Calculated properties

With PBEsol, we obtain for a (001) slab of AgCa (approximately 14 Å thick, with Ga on the outermost Ag sites) an average nearest-neighbor distance ⟨d_NN⟩ of 2.912 Å, a thickness between the outermost atoms of 11.52 Å and a first-neighbor distance from a substitutional site to the film's host atoms of 2.638 Å. With PBEsol, we obtain for GaAgTe2(110) (space group I-42d) (8.9 Å thin film) an average nearest-neighbor distance ⟨d_NN⟩ of 2.617 Å, a distance between the top and bottom atomic planes of the slab of 7.683 Å and a minimum interatomic distance of 2.520 Å.